First-principles data

formula, symmetry, functional, remark, energy relative to the P6222 phase [meV atom⁻¹]
α-quartz SiO₂, No. 154, rSCAN, doubtful: it includes the strain energy of another functional's geometry, -14.44
WSi₂, No. 225, r2SCAN meta-GGA, doubtful: it includes the strain energy of another functional's geometry, 822.8
xenotime-type LuPO₄, -, MACE-MPA-0 (machine-learned potential), -, -63.28
SiSe₂, No. 152, DFT (PBE), -, -107.8
TiO2, P3221, revPBE, -, 0.00
C40 TaSi₂, No. 181, r2SCAN meta-GGA, doubtful: it includes the strain energy of another functional's geometry, -0.03
anatase-type SnO₂, No. 141, DFT (PBE), -, -328.8
GeO₂, No. 141, MACE-MPA-0+D3(BJ) (machine-learned potential), -, -65.40
fluorite CdF2, Fm-3m, PET-MAD-S 1.6 (machine-learned potential), -, -356.8